First-principles data

When K4BrClI2 (space group P21/m, No. 11) (2/2 superlattice) is calculated with DFT-LDA, the density is 3.171 g/cm³, the mean distance to the nearest neighbour is 3.182 Å, the lattice constant a is 8.001 Å, the lattice constant b is 4.593 Å, the lattice constant c is 15.22 Å and the β of the conventional cell is 100.3 °.